First-principles data

formula & space group & functional & rigidity modulus [GPa] & elastic modulus (E) [GPa] \\
\hline
CuAu-type copper gallium disulfide & - & r²SCAN & 39 & 101 \\
ZnSnO$_2$ & Pca2$_1$, orthorhombic & r²SCAN+rVV10 & 18 & 47 \\